Simulation summary

According to HSE, Zr on Si's site next to Zr on Si's site in α-quartz SiO2 (P3221) (charge +1, spin 1/2, about C1 symmetry, nucleus: Si with 4 O at 1.60 to 1.62 Å, 3.26 Å from the atom with the most spin) (remark: the isotropic part lacks core polarization) has an isotropic ²⁹Si hyperfine parameter A_iso of 1.52 MHz and a ²⁹Si dipolar hyperfine coupling T (A∥ = a_iso + 2T) of -0.45 MHz.
According to TASK on r²SCAN geometries, Zn-doped SiGe (F-43m, 7.3×10²⁰ cm⁻³, 3.12% of Si sites substituted) (ordered alloy, periodic dopants in charge state q = 0, undoped lattice parameters from r2SCAN, w/o SOC) (remark: not checked against measurements) has a penetration of the Fermi level into the valence band of the impurity-free host with as many holes in a uniform negative background of 0.498 eV.
At the HSE06-D3(BJ)//r²SCAN+rVV10 level, the etch reaction SnF4(s) + 2 NH3(g) → SnF2(NH2)2(g) + 2 HF(g) of bulk SnF4 (I4/mmm) (remark: only r2SCAN+rVV10 has a lab check's verdict) shows an overall reaction energy per atom removed of 2.35 eV.
According to r²SCAN, Y solute atom at the [0001]-tilt Σ7 (21-30) symmetric GB in hexagonal close-packed Ru (solute on the Ru site 2.3 Å away from the interface plane, boundary area of 0.61 nm² per solute atom) (remark: this method missed its lab check) has an E_seg vs. substitutional solute in bulk Ru (E_seg < 0: segregation favored) of -1.73 eV.
At the TASK on r²SCAN geometries level, C-doped InSb (F-43m, 2.3×10²⁰ cm⁻³, 1.56% of In sites substituted) (periodically repeated neutral impurity, at the pure host's r2SCAN+rVV10 lattice constants, SOC not included) (remark: not checked against measurements; one dopant per cell can't show mixed charge states) shows a number of itinerant carriers in the host bands per dopant of 0.00.
At the r²SCAN level, an O atom (bonded to 1 In and 2 Ga at 1.83 to 2.16 Å) (the higher in coupling of 2 such) in In-Ga-O in the amorphous phase (In:Ga at. ratio 1:1) (sample 6, generated by quenching, no defect introduced) (remark: such values missed their lab check; a learned potential made the glass) shows a C_Q(¹⁷O) of 5.67 MHz and an EFG tensor asymmetry of 0.56.
According to ωB97M-V/SMD//B3LYP-D4, the fifth intermediate in the aqueous cleavage of the Ge-O bond of Ge(OH)3-OSiH3 (a cluster model of SiGe's oxide) by oxalic acid (3 further explicit waters, etchant at 1 mol/L, associative path; at this point: adduct) has a Wiberg bond index (WBI) for the Ge-O bond to the departing group of 0.41, an IAO charge on the central Ge atom of 1.71 e and a leaving-oxygen IAO charge of -0.83 e.
According to TASK, a Si vacancy near the interface of SiO2 on Si0.75Ge0.25(110) strained to Si (6.5 Å into the Si0.75Ge0.25 from interface 2, at a site bonded to 2 Ge + 2 Si) (remark: one site in one model; the same calculation in HSE06 missed its lab check) has a thermodynamic charge-state transition energy (0/-1) from the valence band top of Si0.75Ge0.25 of 0.45 eV.
According to HSE, a pair made of an O vacancy and Y on the Zr site in ZrHfO4 (Pc, no. 7) (O site, CN = 1 Hf + 2 Zr, ⟨d⟩ = 2.11 Å, M = 0 μB (q = -1) and 1 μB (q = -2), metastable geometry for q = -1) (remark: one charge is never the lowest (negative U); the pair isn't bound at some charges) has an offset ΔQ of the potential energy curve minima for charge states -1 and -2 of 2.29 amu^½ Å and a maximum displacement of any atom between the q = -1 and q = -2 geometries of 0.12 Å.
At the HSE06-D3(BJ)//r²SCAN+rVV10 level, the reaction O-H* + TiCl4 → O-TiCl3* + HCl (first ligand exchange) on OH-terminated amorphous HfO2 (6.7 OH nm⁻²) (1.19 nm² supercell) (remark: r2SCAN+rVV10 missed its lab check on barriers; a higher saddle may lie on the way; a lower path may exist; no saddle was found; one patch of a glass that a learned potential made) shows a forward barrier from the adsorbed state of 1.28 eV.
According to r²SCAN+rVV10//rev-vdW-DF2, the reaction SiH3N(CH3)2* → N(CH3)2* + SiH3* on Si-terminated tetragonal MoSi2(112) precovered with 3.6 (Cp) per nm² (1.65 nm² cell) (remark: the same calculation in rev-vdW-DF2 missed its lab check on clean surfaces' barriers; the layer rearranges into a higher form than its reference, and a lower one may exist; the search may have missed a lower arrangement of the layer; it binds differently on the clean surface; the clean surface's cell may differ in width) has a transition-state energy relative to that on the clean surface, both referenced to the gas phase of 1.91 eV.
At the LAK on r²SCAN geometries level, CdTe (F-43m) with I on 6.25% of the Te sites (9.0×10²⁰ cm⁻³) (periodic array of neutral dopants, at the undoped r2SCAN+rVV10 lattice, no spin-orbit coupling) (remark: the same calculation in HSE06 missed its lab check) shows a calculated shift in band-gap energy when the undoped host is given as many electrons, balanced by a uniform positive background charge of -0.008 eV.
At the dielectric-dependent r²SCAN hybrid on r²SCAN geometries level, Ca replacing Ga at an edge-type threading dislocation with an a-type Burgers vector in GaN (P6_3mc, no. 186) (Burgers vector 1/3⟨11-20⟩, line along [0001], glide plane (1-100), core structure: 8 ring, one defect per 10.4 Å of line) (remark: the same calculation in r2SCAN missed its lab check in Si; the clean core has a lower form, which was corrected for; the core shifts or is rebuilt, so it depends on the defects' spacing) shows a dislocation binding energy of the defect with charge -1, positive if attractive of 3.37 eV.
At the r²SCAN+rVV10 level, a short-circuited RuO2(100)/Hf0.5Zr0.5O2(001)/RuO2(100) capacitor with a polar Pca2_1 film and O-terminated electrodes (8 cation planes thick, ordered alloy, rutile RuO2 strained to fit the film, abrupt single-domain model, polarization counted from cubic fluorite, with 1 O added for each outermost cation at its top interface, polarized away from the top interface, planes counted from the interface that the polarization points away from) (remark: not checked against measurements) shows an out-of-plane polar displacement of cations relative to anions in cation layer 1 of -0.10 Å, an out-of-plane polar displacement of cations relative to anions in cation layer 2 of 0.17 Å, an out-of-plane polar displacement of cations relative to anions in cation layer 3 of 0.19 Å, an out-of-plane polar displacement of cations relative to anions in cation layer 4 of 0.19 Å, an out-of-plane polar displacement of cations relative to anions in cation layer 5 of 0.19 Å and an out-of-plane polar displacement of cations relative to anions in cation layer 6 of 0.19 Å.
At the TASK level, near-interface H interstitial in SiO2/Ge(001) (d = 5.6 Å from interface 2 into a-SiO2, bonding: 1 O (q = +1), 1 Si (q = -1)) (remark: one site in one model; its depth differs with its charge; the same calculation in HSE06 missed its lab check) shows an effective correlation energy U for defect charge q = 0 of -2.34 eV.
At the CCSD(T)//ωB97X-D3(BJ) level, the process HfCl3(NSi2H6)(g) + e⁻ → HfCl2(NSi2H6)⁺(g, rearranged) + Cl(g) + 2e⁻ (remark: not checked against measurements) shows a thermochemical onset at 0 K of 11.57 eV.
At the optB88-vdW//rev-vdW-DF2 level, the reaction Ni(tmeda)Cl2* → NiCl2* + tmeda* on Ni/Si-terminated NiSi(111) precovered with 7.8 Ni per nm² (1.54 nm² cell, tmeda: tetramethylethylenediamine) (remark: the same calculation in rev-vdW-DF2 missed its lab check on clean surfaces' barriers; an adsorbed state may be short-lived; it may split as it lands; the path may rise further; only an estimate, as no saddle converged) shows a forward activation barrier from the adsorbed reactant of 0.40 eV.
At the r²SCAN+rVV10 level, the band of the C-H stretch of CH bonded to two C and Rh (the higher in wavenumber of 2 such; 4 modes per cell) at the reacting site before the step C5H5* + H* → CpH (earlier: CpH dissociates at a bond to H) on clean Rh(111) (cell area 1.0 nm²) (remark: such values missed their lab check in r2SCAN+rVV10) shows a lower end of the band's harmonic frequency range of 3147 cm⁻¹ and a highest harmonic frequency in the band of 3171 cm⁻¹.
At the TASK on r²SCAN geometries level, Bi-doped In2O3 (Ia-3, 6.25% of In sites substituted, 1.9×10²¹ cm⁻³) (r2SCAN cell dimensions of the dopant-free crystal, periodic neutral dopants on 6-coordinate sites with O ligands, local point group -3, spin-orbit effects excluded) (remark: not checked against measurements; another form is close in energy, and other methods may prefer it; one dopant per cell can't show mixed charge states) shows a number of itinerant carriers in the host bands per dopant of 0.00.
At the HSE level, Au on the Zr site in m-ZrO2 (net spin moment: 1 μB for charge +2, 0 μB for charge +1, metastable defect configuration for charge +1) (remark: such energies were too low in their lab check) shows a photon energy of vertical emission on electron capture at charge +2, if radiative of 3.74 eV.
At the HSE06 on r²SCAN geometries level, an H atom (neighbours In at 1.85 Å (which has 4 O), In at 1.89 Å (5 O); nearest O at 2.62 and 2.68 Å; H at 2.26 Å) at an O vacancy holding two H (charge 0; as two H on metals; the missing O was bonded to 2 In and 2 Zn; nearest metals Zn at 2.1 Å, In at 2.3 Å, In at 2.5 Å, In at 3.0 Å and Zn at 3.3 Å) in amorphous In-Zn oxide (In:Zn = 2:1) (remark: such values missed their lab check, which had only other elements; a learned potential made the glass; includes a lasting rearrangement of the glass) shows a NQCC C_Q for ²H of 0.055 MHz and an EFG tensor asymmetry of 0.50.
At the GGA-PBEsol level, the band of the antisymmetric Mo-O stretch of O bonded to Mo and W (mixed with the W-O stretch of O bonded to Mo and W; one mode per cell) at the reacting site after the step MoO2Cl2 → MoO2Cl* + Cl* on bare m-WO3(001) (cell area 1.1 nm²) (remark: not checked against measurements; the product may have lower forms; less sure, as it couples to atoms that were held; rough, from few k-points) shows an infrared band strength per cell, summed over the two in-plane axes of 730 km/mol.
According to r²SCAN molecular dynamics, the recoil ejection of Si2HCl3 from the surface of initially bare Si(100), with buckled dimers (p(2×2)), then modified (added HCl: 6.8 per nm²) (kick along the outward normal to the group Si2HCl3 as a whole, which has 2 Si-Si bonds to the surface and whose Si lies 3.16 Å below the highest atom, 1.18 nm² cell at 0 K) (remark: not checked against measurements) has an estimated kinetic energy of outward center-of-mass motion of escaped Si2HCl3 for a recoil of 23.22 eV of 15.46 eV and an estimated kinetic energy of outward center-of-mass motion of escaped Si2HCl3 for a recoil of 24.52 eV of 17.10 eV.
According to PBE0-D3(BJ) on r²SCAN+rVV10 geometries, one Kr atom in organosilicate glass (SiCOH) with CH3/Si = 1 (Si22C22O33H66 model) (at one supercell's bottleneck, with a closest Kr–H contact of 2.78 Å and its centre 1.68 Å from the nearest atom of the empty host) (remark: not checked against measurements; the glass is a bond-switching model; what the saddle joins is unconfirmed; the top is approximate, as no saddle converged) has an ETS − E_gas for permeation (TS: highest point of the easiest path through the glass, gas: free-gas reference state) of 0.35 eV and a diffusion barrier (highest point on the lowest-barrier path through the glass, relative to the lowest-energy site) of 0.61 eV.
At the PBEsol on r²SCAN geometries level, substitutional K on the W site in amorphous WSi2 (averaged over sites) (remark: not checked against measurements; a learned potential made the glass; only 2 sites gave a value; sites were chosen for an easy hop of the host's atom) shows a migration barrier into a neighboring W vacancy of 1.44 eV.
At the HSE level, a near-interface Si dangling bond with two O and one Si back-bonds at SiO2 on Si(111) (1.4 Å into the amorphous SiO2 from interface 1, total charge 0, reaction: Si• + HCl → Si-Cl + H) (remark: one path at one site in one model; the released atom ends up bonded, not free; an end point may not be fully relaxed; more than one step, with one saddle converged; not checked against measurements) shows a ΔETS vs. DB⁰ + HCl(g) of 0.81 eV.
At the r²SCAN level, vacancy-mediated migration of Re in V2N (P-31m, no. 162) (substituting for V, as a complex with a vacant V site) (remark: not checked against measurements) shows a solute–vacancy binding energy (positive = attractive) of 0.45 eV.
According to ωB97M-V/C-PCM//B3LYP-D4, H3O⁺-assisted HF scission of the B–N bond in B(NH2)(OH)–NHB(NH2)2 in water (boron nitride cluster model) (associative reaction path, 1 M etchant as a preformed complex, 3 added explicit waters) (remark: this method missed its lab check; the change with temperature is unreliable; probably overstates the barrier, as another protonated group would leave first; rough, as its top isn't a saddle) has a log10 of the per-bond transition state theory rate in s⁻¹ at 80 °C with 1 M preformed etchant complex of 3.2.
According to HSE, Pd on the Ga site in monoclinic Ga2O3 (charge 0, spin 1/2, on the Ga site with 6 O at a mean 2.00 Å, about C1 symmetry, nucleus: O with 3 Ga at 1.88 to 2.13 Å and 1 Pd at 2.00 Å, 2.0 Å from the atom with the most spin) has a ¹⁷O isotropic hyperfine coupling constant of -11.2 MHz, an anisotropic ¹⁷O hyperfine coupling constant b (A∥ = a + 2b) of -2.59 MHz, a Voronoi spin population of the atom of 0.010 electrons, a spin-up minus spin-down s occupation in the atom's PAW sphere of 0.001 electrons and a p-orbital spin population in the atom's PAW sphere of 0.008 electrons.
According to PBEsol on HSE06 geometries, a pair made of an O vacancy and Ti on the Mg site in MgO (Fm-3m, no. 225) (charge -1, spin 3/2, about C4v symmetry, nucleus: Ti with 5 O at 2.23 to 2.36 Å, part of the defect and with the most spin) (remark: not a gapped ground state in this method) has a Voronoi spin population of the atom of 2.031 electrons.
At the ωB97M-V//ωB97X-D3(BJ) level, the gas-phase reaction Si(CH3)4 + N2H4 → Si(CH3)3(NHNH2) + CH4 (remark: this method missed its lab check on activation energies) shows a ΔH‡ (298 K, singlet path, vs. separated reactants) of 206.7 kJ/mol.
According to ωB97M-V//r²SCAN+rVV10, the etch reaction CuCl(s) + iPrOH(g) → Cu(OiPr)(g) + HCl(g) of crystalline CuCl (F-43m) (remark: only r2SCAN+rVV10 has a lab check's verdict) has an overall reaction energy per atom removed of 3.77 eV.